Simulation summary

crystal & system & method & remark & valence band maximum below the vacuum level [eV] \\
\hline
ordered WS$_{1.5}$Se$_{0.5}$ & nanosheet, +3% equibiaxial in-plane strain & TPSS & doubtful & 5.28 \\
Al$_6$Se$_5$S & nanosheet & SCAN & - & 6.08 \\
zirconium triselenide & nanosheet, +1.6% equibiaxial in-plane strain & r2SCAN & - & 5.67 \\
hafnium diselenide & nanosheet & PBEsol & - & 5.46 \\
germanium monoxide & nanosheet & HSE06@PBE & - & 6.34 \\
NbOBrI & nanosheet, +3% equibiaxial in-plane strain & HSE06@PBE & - & 5.53 \\
indium monotelluride & nanosheet, -2% equibiaxial in-plane strain & PBE & - & 5.51 \\
PbHgSe2 & sheet, -1.5% biaxial strain in its plane & PBEsol & - & 5.49 \\
GeBi$_2$Te$_4$ & nanosheet, +1.6% equibiaxial in-plane strain & PBEsol & doubtful & 5.32 \\
ZnGeI4 & sheet & HSE06 & - & 6.01 \\
tungsten ditelluride & nanosheet, -1.6% in-plane uniaxial strain perpendicular to the shortest lattice vector & r2SCAN+rVV10 & - & 4.85 \\
MoSeTe & nanosheet, +1.2% equibiaxial in-plane strain & PBEsol & doubtful & 5.58 \\
molybdenum disulfide & nanosheet & PBEsol & - & 5.97 \\
ordered W$_{0.5}$Mo$_{0.5}$O$_3$ & nanosheet & TPSS & doubtful & 8.75 \\
Pb2SSe & sheet & PBE0@PBE & doubtful & 4.90 \\
WTeS & nanosheet & PBE & - & 4.92 \\
titanium disulfide & nanosheet & r2SCAN & - & 6.12 \\
BiSb3S6 & sheet & HSE06@PBE & - & 6.15 \\
CdSnCl6 & sheet & SCAN & - & 8.38 \\
Hf2TeSeS2 & sheet, +0.5% biaxial strain in its plane & WC & - & 5.60 \\
WMoS4 & sheet & HSE06@PBE & - & 5.98 \\
BiInSTe$_2$ & nanosheet & PBE & doubtful & 5.98 \\
GeAsSe & nanosheet, +1% in-plane uniaxial strain perpendicular to the shortest lattice vector & HSE06@PBE & - & 6.18 \\
SnZrSe$_4$ & nanosheet, +0.75% equibiaxial in-plane strain & r2SCAN & - & 6.25 \\